First-principles data

K3ClBr2 in P-3m1, P = 0.5 GPa; DFT-r2SCAN; volume: 33.4 Å³/atom
ZnCdSe2 in I-42d; PET-OMAD-S (machine-learned potential); volume: 25.1 Å³/atom
NaAuS2 in C2/m; DFT-PBEsol; volume: 22.6 Å³/atom
LiNbO3-type ZnGeO3 in R3c, [11-20] axis strained uniaxially by -2%; DFT-r2SCAN; volume: 9.4 Å³/atom
GaLaOSe2 in Aem2; DFT-r2SCAN; volume: 21.7 Å³/atom
Hf2CO in I4_1/amd; DFT-r2SCAN; volume: 12.2 Å³/atom
VZrO4 in Pc; r2SCAN+rVV10; volume: 10.6 Å³/atom
Al2Cu2NiIrMo2 in P-4m2; DFT-r2SCAN; volume: 13.5 Å³/atom
SnZr2Se5Te in Cm; rVV10; volume: 27.9 Å³/atom
Ti3AlC in Pm-3m; PET-OMAD-S (machine-learned potential); volume: 14.2 Å³/atom
half-Heusler BiIrHf in F-43m; PET-OMat-S (machine-learned potential); volume: 22.5 Å³/atom
HgHf2Ti in P4/mmm; DFT-PBEsol; volume: 19.7 Å³/atom